Tl2MnTe3O12 (R-3m) / r²SCAN / electrons per atom (filled shells, Tl 6s): 1.9 / band centre from the valence band top (filled shells, Tl 6s): -2.29 eV / electrons per atom (filled shells, Tl 6p): 0.4 / band centre from the valence band top (filled shells, Tl 6p): -2.77 eV / electrons per atom (filled shells, Mn 3d): 4.8 / band centre from the valence band top (filled shells, Mn 3d): -3.01 eV
NiSnTaO$_{6}$ (P4$_{2}$nm) / r2SCAN+U / electrons per atom (filled shells, Ni 3d): 8.0 / band centre from the valence band top (filled shells, Ni 3d): -3.41 eV / electrons per atom (filled shells, Sn 5s): 0.6 / band centre from the valence band top (filled shells, Sn 5s): -6.98 eV / electrons per atom (filled shells, Sn 5p): 0.8 / band centre from the valence band top (filled shells, Sn 5p): -4.59 eV
Sc$_{14}$ZrAl (Amm2) / r²SCAN / electrons per atom (filled shells, Sc 3d): 1.9 / band centre from the Fermi level (filled shells, Sc 3d): -0.85 eV / electrons per atom (filled shells, Zr 4d): 3.2 / band centre from the Fermi level (filled shells, Zr 4d): -0.95 eV / electrons per atom (filled shells, Al 3p): 2.8 / band centre from the Fermi level (filled shells, Al 3p): -1.86 eV
RbMnBrCl2 (R-3m) / r2SCAN+U+rVV10 / electrons per atom (filled shells, Rb 4p): 6.0 / band centre from the valence band top (filled shells, Rb 4p): -9.57 eV / electrons per atom (filled shells, Mn 3d): 5.2 / band centre from the valence band top (filled shells, Mn 3d): -2.82 eV / electrons per atom (filled shells, Br 4p): 5.7 / band centre from the valence band top (filled shells, Br 4p): -1.65 eV